Simulation summary

With B3LYP-D4/C-PCM, we obtain for the second intermediate in the aqueous cleavage of the Ga-O bond of Ga(OH)2(H2O)-OZn(OH)(H2O)2 (a cluster model of an oxide of In, Ga, Zn or Sn, such as IGZO or ITO) by oxalic acid (3 further explicit waters, etchant at 1 mol/L, a path on which the metal first binds the new group; at this point: with the bond whole and a new group other than water on the metal) a distance between the central Ga and the leaving O of 1.954 Å.

Calculations on the reaction C2H5* → CH3CH* + H* on Si-terminated MnP-type RhSi(011) (axes b < a < c) with RPBE//rev-vdW-DF2 yield an Ea from the adsorbed reactant of 1.36 eV.

Calculations on the gas-phase dissociative electron attachment e⁻ + MgMe(NH2) → MgMe + NH2⁻ with CCSD(T)//ωB97X-D3(BJ) (remark: not checked against measurements) yield a thermochemical threshold at 0 K of 2.94 eV.

Calculations on the gas-phase reaction SnH3(tBu) → SnH2 + isobutane with transition-state theory on CCSD(T)//PBE0-D3(BJ) (remark: not checked against measurements) yield a log10 of the high-pressure-limit unimolecular rate constant k∞ in s⁻¹ at 200 °C of -9.1, a log10 of the high-pressure-limit unimolecular rate constant k∞ in s⁻¹ at 300 °C of -5.0 and a log10 of the high-pressure-limit unimolecular rate constant k∞ in s⁻¹ at 400 °C of -2.2.